First-principles data

[r²SCAN with HSE06 band edges] ZnRh2Se4 in Fd-3m, interstitial Zn, in the growth that favours it most (remark: further charges may be stable): defect formation energy E^f for a mid-gap Fermi level = 2.30 eV
[r²SCAN] AgNb3O8 in Ibam: d_NN(Nb–O) = 1.85 Å, d_NN(Ag–O) = 2.48 Å
[r²SCAN] Mg₂Co₂AgZn₅ in #127, neutral magnesium vacancy, magnesium chemical potential at its upper limit: formation energy = 1.52 eV
[r²SCAN with HSE06 band edges] Ga₃AlP₄ in #215, magnesium-for-aluminum substitution, at the allowed chemical potentials that minimize its formation energy: formation energy in the 0 charge state with the Fermi level at the valence band maximum = 1.63 eV, formation energy in the -1 charge state with the Fermi level at the valence band maximum = 1.70 eV
[r²SCAN with HSE06 band edges] La₅O₂NS₄ in #12, fluorine-for-oxygen substitution, 4i site at (0.5, 0, 0.09) (remark: further charges may be stable): (0/+) defect level below the bottom of the conduction band = 0.04 eV
[r²SCAN] NiRu₃Al₄(001) in #47, outermost layer RuAl, subsurface Al and, on the other side, outermost layer Al, subsurface Ru: mean E_surf = 2.44 J/m2, half the trace of the mean surface stress tensor (tensile positive) = 3.0 N/m
[r²SCAN+rVV10 with HSE06 band edges] AgIn₅Se₈ in #111, selenium self-interstitial, at the allowed chemical potentials that minimize its formation energy (remark: further charges may be stable): formation energy in the +2 charge state with the Fermi level at the valence band maximum = 0.65 eV, formation energy in the 0 charge state with the Fermi level at the valence band maximum = 1.32 eV
[r²SCAN+rVV10] CsGdSiS₄(011) in #19, outermost layer half a layer of S, subsurface half a layer of Gd, S, Si, half a layer of S and S: calculated band gap energy at the crystal face = 2.72 eV